We ran r²SCAN+rVV10 on the (110) surface of AgC4N3 [Ima2] and found that its surface energy γ is 0.26 J/m². When the intermetallic MnFe<sub>4</sub>Ga(11-22) surface [P3m1] is calculated with DFT-r2SCAN, the surface energy γ is 2.07 J/m².